{"compound": "amorphous In-Ga-Zn oxide (In:Ga:Zn = 2:2:1)", "system": "In atom (bonded to 6 O at 2.06 to 2.61 Å), defect-free, quenched sample 6", "method": "HSE06 on r2SCAN geometries", "remark": "such values missed their lab check, which had only other elements; a learned potential made the glass", "C_Q(¹¹⁵In) [MHz]": 310}
{"compound": "H at an interstitial site in low-density amorphous InGaZnO4, ρ = 4.75 g cm⁻³", "system": "mean over samples", "method": "DD-PBE0 + transition-state theory with r2SCAN prefactors", "remark": "a learned potential made the glass; the activation energy is too high, to judge by measurements", "trap-limited defect diffusivity at 100 °C as log10(D in cm²/s), EF at the CBM, trapping in charge state -1": -31.1, "trap-limited defect diffusivity at 200 °C as log10(D in cm²/s), EF at the CBM, trapping in charge state -1": -24.7, "trap-limited defect diffusivity at 300 °C as log10(D in cm²/s), EF at the CBM, trapping in charge state -1": -20.6, "trap-limited defect diffusivity at 400 °C as log10(D in cm²/s), EF at the CBM, trapping in charge state -1": -17.7}
{"compound": "gaseous Si(vinyl)⁻", "system": "triplet, anion of: vinylsilicon", "method": "ωB97M-V//ωB97X-D3(BJ)", "remark": "the singlet is spin-contaminated, so the true gap is probably about twice this", "singlet energy relative to the triplet (without ZPE) [eV]": 0.23}
{"compound": "SiO2 (amorphous, 4.1 surface OH per nm²)", "system": "N atom (in a molecule with no bond to the surface; bonded to 2 C and Ta; one of 4 alike) of intact adsorbed Ta(NMe2)5, coverage 0.69 per nm²", "method": "HSE06 ΔSCF on r2SCAN+rVV10 geometries", "remark": "not checked against measurements; one small patch, and a learned potential made the glass; the surface is metastable, as it has a lower form; at best metastable, as a reacted form is lower", "core-level N 1s binding-energy shift (relative to N bonded to 2 C and Ta in gaseous Ta(NMe2)5, 1.45, 1.45 and 2.04 Å from its heavy neighbours) [eV]": -0.09}
{"compound": "CF3COOH adsorbed on the clean RuO2(110) surface", "system": "coverage 0.85 per nm², intact", "method": "vdW-DF2", "remark": "the same calculation in r2SCAN+rVV10 missed its lab check; at best metastable, as a reacted form is lower in r2SCAN+rVV10", "adsorption energy, defined as E(adsorbate/surface) − E(surface) − E(free adsorbate) [eV]": -1.07}
{"compound": "gaseous ZnMe(NCO)", "method": "PBE0-D3(BJ)", "Zn-C internuclear separation (center-ligand) [Å]": 1.900, "Zn-N internuclear separation (center-ligand) [Å]": 1.793, "IAO atomic charge at the Zn center [e]": 1.29, "QTAIM charge on the central Zn [e]": 1.00}
{"compound": "InP (F-43m) with Sn on 3.7% of the In sites (7.3×10²⁰ cm⁻³)", "system": "periodic array of neutral dopants, at the undoped r2SCAN+rVV10 lattice, no spin-orbit coupling", "method": "LAK on r2SCAN geometries", "remark": "not checked against measurements; its carriers are neither clearly free nor bound", "VBM energy of the doped crystal relative to the pristine VBM, after alignment at the host cores [eV]": -0.036, "valence-band-edge spectral weight after doping [%]": 99, "tin character of the valence band edge [%]": 0.5}
{"compound": "aqueous [MoF2(OH)(H2O)3] complex", "system": "octahedral, quartet", "method": "B3LYP-D4/C-PCM with 12 explicit outer waters", "average bond distance r(Mo–F) [Å]": 2.040, "mean molybdenum–oxygen distance for coordinated OH⁻ [Å]": 2.067, "mean molybdenum–oxygen distance for inner-sphere water ligands [Å]": 2.197, "number of H-bonds donated to outer-shell waters": 7, "number of hydrogen bonds accepted from outer-sphere water molecules": 5}